CoCuGeIr (F-43m) by r2SCAN → theoretical band gap with spin-orbit coupling 0.00 eV
TaZn2 (P6_3/mmc) by r2SCAN → theoretical band gap with spin-orbit coupling 0.00 eV
BaBi3Fe3O12Ti (R3) by HSE06 → theoretical band gap with spin-orbit coupling 3.49 eV
Ba3CaO6Sb2 (P-3m1) by HSE06 → theoretical band gap with spin-orbit coupling 0.00 eV
BaMo6Te6 (P-6) by HSE06 → theoretical band gap with spin-orbit coupling 0.00 eV
Gd2Tl (P63/mmc) by r2SCAN → theoretical band gap with spin-orbit coupling 0.00 eV
Au9SrZn2 (I4_1/amd) by r2SCAN → theoretical band gap with spin-orbit coupling 0.00 eV
As4Hf2NiPd3Zr (Pm) by r2SCAN → theoretical band gap with spin-orbit coupling 0.00 eV
NiPt2Ti (I4/mmm) by r2SCAN → theoretical band gap with spin-orbit coupling 0.00 eV
Pt5Pu (F-43m) by r2SCAN → theoretical band gap with spin-orbit coupling 0.00 eV
BIr2Zn (P6_3/mmc) by r2SCAN → theoretical band gap with spin-orbit coupling 0.00 eV
NiAs-type PtBi (P63/mmc) by r2SCAN → theoretical band gap with spin-orbit coupling 0.00 eV; vs experiment: band gap 0 eV (B8_1, a metal, no gap)